Simulation summary

compound, symmetry, method, lattice parameter a [angstrom], experiment
Bi4Ge3O12, I-43d, r2SCAN0, 10.505, a = 10.52 Å